Simulation summary

DFT-r2SCAN run on GdZnAsO (space group P4/nmm) finished: maximum local moment m_max = 6.85 μB, spontaneous magnetization = 0.00 T, FM stabilisation energy against the most favourable competing order = -5 meV per magnetic atom